{"compound": "Ag5VS4Br2", "space_group": "Amm2", "method": "r²SCAN", "Br 4p orbital occupancy per atom": 5.6, "DOS-weighted average of E − E_VBM over occupied Br 4p states [eV]": -2.51}
{"compound": "HgMnPoO6", "space_group": "P312", "method": "r²SCAN", "VB1–VB2 splitting in the spin channel of the VBM [eV]": 0.11}
{"compound": "YbNiIn2", "space_group": "Cmcm", "method": "r²SCAN", "avg. Bader vol. (Yb) [Å^3]": 17.3, "avg. Bader vol. (Ni) [Å^3]": 17.8, "avg. Bader vol. (In) [Å^3]": 23.9}
{"compound": "La2Pd2In", "space_group": "No. 71", "method": "r²SCAN", "La 5d contribution to N(EF) in states per eV per La atom": 0.77, "La 4f contribution to N(EF) in states per eV per La atom": 0.12, "Pd 4d contribution to N(EF) in states per eV per Pd atom": 0.21, "In 5s contribution to N(EF) in states per eV per In atom": 0.028, "In 5p contribution to N(EF) in states per eV per In atom": 0.92}
{"compound": "TlAuCl5", "space_group": "No. 2", "method": "r2SCAN+rVV10", "enthalpy of formation [eV atom⁻¹]": -0.70}
{"compound": "TiNbFe2", "space_group": "No. 123", "method": "r²SCAN", "real permittivity ε′ at 633 nm": 2.2, "imaginary permittivity ε″ at 633 nm": 21}
{"compound": "Mg8Pt2Au", "space_group": "No. 71", "method": "r²SCAN", "shortest Mg–Pt distance [Å]": 2.74, "Mg–Mg nearest-neighbor distance [Å]": 2.78, "shortest Mg–Au distance [Å]": 2.88}
{"compound": "MgAlH5", "space_group": "No. 20", "method": "r²SCAN", "m*_DOS (electrons) [m₀]": 0.80, "effective conduction band density of states (300 K) [cm^-3]": 1.8e+19, "energy offset of the second conduction band from the first [eV]": 0.86, "hole effective mass mh* [m₀]": 1.1, "hole density-of-states effective mass [m₀]": 1.8, "effective density of states in the valence band at 300 K [cm^-3]": 6.1e+19}
{"compound": "LiFe(SO4)(OH)", "space_group": "P21/c", "method": "HSE06", "largest absolute integrated magnetization in any Fe atomic sphere [Bohr magnetons]": 3.46}
{"compound": "BaCuRuO5", "space_group": "No. 15", "method": "r2SCAN+U", "Ba 5p orbital occupancy per atom": 5.9, "centroid of the occupied Ba 5p PDOS (EF = 0) [eV]": -10.88, "Cu 3d orbital occupancy per atom": 9.2, "centroid of the occupied Cu 3d PDOS (EF = 0) [eV]": -3.84, "Ru 4d orbital occupancy per atom": 5.5, "centroid of the occupied Ru 4d PDOS (EF = 0) [eV]": -4.94}
{"compound": "CaNiAl6", "space_group": "No. 123", "method": "r²SCAN", "enthalpy of formation [eV atom⁻¹]": -0.33}
{"compound": "NaAlTeS", "space_group": "No. 9", "method": "r2SCAN+rVV10", "volume [Å^3/atom]": 26.9}